First-principles data

Formula  System  Method  Remark  Ionization energy averaged over both surfaces [eV]  Average electron affinity (EA) of the top and bottom surfaces [eV]  Calculated band-gap energy (counting any surface states) [eV]
slab model of the monoclinic HfO2 (110) surface (P21/c, free-standing, 8 cation layers)  after adsorption of 3 HF per 38 Å² on each of the two surfaces  one-shot HSE06 on r2SCAN+rVV10 orbitals and geometries  not checked against measurements; sensitive to the arrangement of H; the k-mesh can miss a band edge  8.79  2.82  5.97